Computed values

CaV$_2$O$_5$ (Pmmn)
functional: r²SCAN+U
Λ$_{50}$ (r2SCAN+U phonon BTE, 300 K): 13.7 nm
4-phonon to total scattering rate ratio τ$_{4ph}$⁻¹/τ$_{tot}$⁻¹ for heat-carrying modes (phonon BTE, r2SCAN+U, 300 K): 7.5 %

CoTi$_2$O$_2$(PO$_4$)$_2$ (P2$_1$/c)
functional: r²SCAN+U
Λ$_{50}$ (r2SCAN+U phonon BTE, 300 K): 25.4 nm
4-phonon to total scattering rate ratio τ$_{4ph}$⁻¹/τ$_{tot}$⁻¹ for heat-carrying modes (phonon BTE, r2SCAN+U, 300 K): 8.0 %
ratio of polycrystalline (50 nm grains) to single-crystal lattice thermal conductivity at 300 K in r2SCAN+U: 66.6 %

CaMnTi2O6 (P42mc)
functional: r²SCAN+U
Λ$_{50}$ (r2SCAN+U phonon BTE, 300 K): 18.6 nm
4-phonon to total scattering rate ratio τ$_{4ph}$⁻¹/τ$_{tot}$⁻¹ for heat-carrying modes (phonon BTE, r2SCAN+U, 300 K): 8.3 %
ratio of polycrystalline (50 nm grains) to single-crystal lattice thermal conductivity at 300 K in r2SCAN+U: 75.1 %